DFT results

* moganite (SiO2) (space group C2/c), H substituting for O (site 1 of 3), 1 in 24: DFT-r2SCAN lattice parameter a 14.01 Å, b 4.874 Å, c-axis lattice parameter 8.763 Å, average nearest-neighbor distance at the 2-coordinate dopant site 1.783 Å, ΔV_atom/V_atom 1.654 %
* Ag12AlSn3 (space group P4/mmm): optB86b-vdW (remark: doubtful) D(E) averaged from about 0.4 eV below to about 0.4 eV above EF 0.282 states/eV per atom
* orthorhombic Ga6InAs3Sb4 (space group Imm2): r2SCAN+SOC theoretical HOMO-LUMO gap 0.025 eV
* tetragonal Pt6HfSc (space group P4/mmm), neutral hafnium vacancy (VHf), 32 atoms per supercell: DFT-PBEsol average outward relaxation of the first-neighbor shell around the defect -0.028 Å, largest displacement of a host atom 0.032 Å
* tetragonal Bi2Pd9Pt (space group P4/mmm), neutral palladium vacancy (VPd) (site 3 of 4), 24 atoms per supercell, pure elements as reference: DFT-PBEsol E_form 0.7 eV
* tetragonal AlBa3O5 (space group I4/mcm), yttrium substituting for barium (YBa) (10-fold site), site fraction 1/24: DFT-PBEsol D(E) averaged from about 0.4 eV below to about 0.4 eV above EF 0.785 states/eV per atom
* trigonal SnIn3Cu8 (space group P3m1), neutral indium vacancy (VIn) (next to 12 Cu and 4 In), 36 atoms per supercell, pure elements as reference: DFT-HSE06 (remark: doubtful: it includes the strain energy of another functional's geometry) E_form 0.3 eV
* monoclinic HfTlS2F(010) surface (space group P2_1/m), 7.3 Å thick layer: DFT-HSE06 theoretical minimum direct energy gap 3.388 eV